HSE06 with spin–orbit coupling run on Mg3Hf2TiN6 (space group C2/m), electrons finished: S (300 K, doping 1e+18 cm⁻³) = -488 uV/K, S (300 K, doping 1e+19 cm⁻³) = -297 uV/K, S (300 K, doping 1e+20 cm⁻³) = -136 uV/K, S (300 K, doping 1e+21 cm⁻³) = -38 uV/K
r²SCAN run on lanthanum copper oxide LaCuO3 (space group #221) finished: magnetization M = 0.0 μB/atom
r²SCAN run on CaSc(BO3)2 (space group #148) finished: √⟨u_c²⟩ of O at 298 K = 0.115 Å, √⟨u_⊥c²⟩ of O at 298 K = 0.098 Å
r²SCAN run on defect chalcopyrite HgAl2S4 finished: Froehlich coupling parameter of the electron polaron = 1.13, electron polaron stabilization energy = 33 meV, conduction-band polaron mass = 0.34 m_e, hole Fröhlich coupling constant = 2.88, polaron binding energy for holes = 86 meV, h⁺ polaron eff. mass = 3.3 m_e